Computed values

According to DD-RSH-CAM, Rh substituting for Si (Rh_Si) in 3C-silicon carbide has a minimum Rh–C interatomic distance in charge state +1 of 1.96 Å, a Δr(Rh) from the lattice site, q = +1 of 0.01 Å, a minimum Rh–C interatomic distance in charge state 0 of 1.99 Å, a Δr(Rh) from the lattice site, q = 0 of 0.01 Å, a minimum Rh–C interatomic distance in charge state -1 of 2.02 Å and a Δr(Rh) from the lattice site, q = -1 of 0.01 Å. According to B2GP-PLYP-D3(BJ)//ωB97X-D3(BJ), the gas-phase dissociative ionization e⁻ + Si(allyl)(OMe)3 → Si(allyl)(OMe)2 + OCH3⁺ (rearranged) + 2 e⁻ (remark: not checked against measurements) has a thermodynamic energy threshold E_thr at 0 K of 12.31 eV.